Computed values

Formula	Symmetry	System	Theory	Remark	Result
CrCo3	-	(0001) slab, approximately 8 Å thick, with Fe on the outermost Co sites	LDA	doubtful	average DOS within approximately ±0.2 eV of the Fermi level 1.097 states/eV per atom; DOS spin polarization near EF -18.05 %; maximum local spin moment 1.735 μ_B
orthorhombic SrMgGe3	Cmcm	(001) surface plane, t_film = 8.1 Å	TASK	-	average DOS within approximately ±0.2 eV of the Fermi level 0.245 states/eV per atom
tetragonal CoNiCu3	I4mm	(110) surface plane, t_film = 3.5 Å	r2SCAN	-	average DOS within approximately ±0.2 eV of the Fermi level 0.717 states/eV per atom; DOS spin polarization near EF -54.52 %; maximum local spin moment 2.052 μ_B
hexagonal La2Cu6P3	P-62m	(10-10) surface plane, t_film = 6.2 Å	PBEsol	-	average DOS within approximately ±0.2 eV of the Fermi level 0.362 states/eV per atom
Zr4Al	I4/m	(110) surface, 5.0 Å film	vdW-DF3-opt1	-	average DOS within approximately ±0.2 eV of the Fermi level 1.479 states/eV per atom
hexagonal Be2Hf	P6/mmm	-	optB86b-vdW	-	average DOS within approximately ±0.2 eV of the Fermi level 0.548 states/eV per atom; Fermi-surface average of vF 4.875 10⁵ m/s
Mg4LaIr2	P42/mnm	(001) surface, 10.0 Å film	r2SCAN+rVV10	-	average DOS within approximately ±0.2 eV of the Fermi level 0.438 states/eV per atom
hexagonal BaTiBi3	P6_3/mmc	(10-10) surface plane, t_film = 13.0 Å	r2SCAN	-	average DOS within approximately ±0.2 eV of the Fermi level 0.565 states/eV per atom
orthorhombic Mg2InBi	Pmmn	(100) surface plane, t_film = 10.5 Å	SOGGA	doubtful: the cells may differ in a second way, such as a distortion that only some of them made, so their differences needn't come from the stated change	average DOS within approximately ±0.2 eV of the Fermi level 0.426 states/eV per atom
cubic FeRhPdZn	F-43m	(110) surface plane, t_film = 4.2 Å	r2SCAN	-	average DOS within approximately ±0.2 eV of the Fermi level 0.524 states/eV per atom; DOS spin polarization near EF -42.85 %; maximum local spin moment 3.499 μ_B
tetragonal CaCo2Si2	I4/mmm	(100) surface plane, t_film = 7.7 Å	HSEsol	-	average DOS within approximately ±0.2 eV of the Fermi level 0.402 states/eV per atom
hexagonal Y2RuIn3	P6_3/mmc	(10-10) surface plane, t_film = 15.0 Å	HSE06	-	average DOS within approximately ±0.2 eV of the Fermi level 0.499 states/eV per atom
orthorhombic Ti5MnPt6	Immm	(001) surface plane, t_film = 11.8 Å	PBEsol	-	average DOS within approximately ±0.2 eV of the Fermi level 1.127 states/eV per atom; DOS spin polarization near EF 0.68 %; maximum local spin moment 2.468 μ_B
rhombohedral Sc2PAs	R-3m	(11-20) surface plane, t_film = 7.5 Å	r2SCAN	-	average DOS within approximately ±0.2 eV of the Fermi level 0.108 states/eV per atom
tetragonal ZrTi2V2N5	I4/mmm	-	r2SCAN+SOC	-	average DOS within approximately ±0.2 eV of the Fermi level 0.560 states/eV per atom
monoclinic TaNbMoP3	Cm	(010) surface plane, t_film = 8.2 Å	r2SCAN	-	average DOS within approximately ±0.2 eV of the Fermi level 0.691 states/eV per atom
Pt2Cu	-	(0001) slab, approximately 13 Å thick	HSE06	doubtful	average DOS within approximately ±0.2 eV of the Fermi level 0.611 states/eV per atom
HfCoGe2	P4/nmm	(100) surface, 11.3 Å film	GAM	-	average DOS within approximately ±0.2 eV of the Fermi level 0.544 states/eV per atom
tetragonal Rh2In2Sn	P4/mbm	(100) surface plane, t_film = 7.1 Å	PBEsol	-	average DOS within approximately ±0.2 eV of the Fermi level 0.660 states/eV per atom
MnFe2Ge	-	(110) slab, approximately 8 Å thick, with Ru on the outermost Fe sites	r2SCAN	-	average DOS within approximately ±0.2 eV of the Fermi level 0.813 states/eV per atom; maximum local spin moment 3.266 μ_B
rhombohedral Cu3Al4	R-3m	-	r2SCAN	-	average DOS within approximately ±0.2 eV of the Fermi level 0.309 states/eV per atom
orthorhombic NbPdSi	Pnma	(010) surface plane, t_film = 5.6 Å	r2SCAN+D3(BJ)-ATM	-	average DOS within approximately ±0.2 eV of the Fermi level 0.688 states/eV per atom
hexagonal ScV2B6	P6/mmm	(10-10) surface plane, t_film = 4.5 Å	r2SCAN	-	average DOS within approximately ±0.2 eV of the Fermi level 0.537 states/eV per atom
rhombohedral Ta2Mo5	R-3m	(10-11) surface plane, t_film = 11.4 Å	HSE06	-	average DOS within approximately ±0.2 eV of the Fermi level 0.595 states/eV per atom
tetragonal NbVRu2	P4/mmm	(110) surface plane, t_film = 4.1 Å	PBEsol	-	average DOS within approximately ±0.2 eV of the Fermi level 1.437 states/eV per atom
orthorhombic SrLaCo	Cmcm	(001) surface plane, t_film = 9.8 Å	HSE06	-	average DOS within approximately ±0.2 eV of the Fermi level 0.568 states/eV per atom
iron monostannide	-	(10-11) slab, approximately 8 Å thick	r2SCAN	-	average DOS within approximately ±0.2 eV of the Fermi level 0.454 states/eV per atom; DOS spin polarization near EF -21.83 %; maximum local spin moment 2.908 μ_B
RhZn2Ga	P21/m	-	r2SCAN	-	average DOS within approximately ±0.2 eV of the Fermi level 0.353 states/eV per atom
trigonal Cu3In2	P-3m1	-	r2SCAN	-	average DOS within approximately ±0.2 eV of the Fermi level 0.233 states/eV per atom
CaLa4N4	I4/m	(001) surface, 10.5 Å film	r2SCAN+SOC	-	average DOS within approximately ±0.2 eV of the Fermi level 0.376 states/eV per atom
CaAu3Zn3	-	(0001) film, about 10 Å thick (on the ordered crystal's own axes), with Ba for the outermost Ca	HSE03	-	average DOS within approximately ±0.2 eV of the Fermi level 0.322 states/eV per atom
Rh2ZnIn2	P4/mbm	(100) surface, 6.5 Å film	r2SCAN+SOC	-	average DOS within approximately ±0.2 eV of the Fermi level 0.762 states/eV per atom